Calculated properties

r²SCAN+rVV10 run on Si0.5Ge0.5(100) with OH and H coadsorbed at the Si and Ge sites, respectively, of every dimer, on alternate sides of the row, surface Ge atom (bonded to Si and 3 Ge; 2.7 Å below the surface's top heavy atom; one of 3 alike) (remark: one random arrangement of the alloy) finished: interatomic distance between bonded Ge and Si atoms = 2.39 Å, minimum bond distance r_min(Ge–Ge) = 2.43 Å, longest Ge–Ge bond = 2.46 Å